amorphous InGaZnO4, Ga atom (bonded to 4 O; 3.98 Å from the defect) at an O vacancy holding one H (charge -1; as H on metal; the missing O was bonded to 2 In and 1 Ga; nearest metals Ga at 2.1 Å, Ga at 2.3 Å, In at 2.6 Å, In at 2.8 Å and In at 3.5 Å) by DFT-r2SCAN (remark: not checked against measurements; a learned potential made the glass; it may ionize in a larger cell; metals trap two of the electrons, and in HSE06 such forms are almost never as stable as charge +1; without the cell's charged background, about 0.2 eV higher per unit of positive charge; with the core hole its sign may differ) -> initial-state Ga 1s core-level binding energy shift relative to the Ga average in the defect-free film -0.08 eV, change in the atom's initial-state Ga 1s binding energy on introducing the defect 0.10 eV
amorphous In-Ga-O with In:Ga = 1:5, Ga atom (bonded to 4 O; 3.89 Å from the defect) at interstitial H (charge +1; as a hydroxyl; nearest metals Ga at 2.3 Å, Ga at 2.4 Å, Ga at 2.5 Å, Ga at 2.8 Å and Ga at 3.4 Å) by DFT-r2SCAN (remark: not checked against measurements; a learned potential made the glass; includes a lasting rearrangement of the glass; without the cell's charged background, about 0.2 eV higher per unit of positive charge; with the core hole its sign may differ) -> initial-state Ga 1s core-level binding energy shift relative to the Ga average in the defect-free film -0.28 eV, change in the atom's initial-state Ga 1s binding energy on introducing the defect -0.04 eV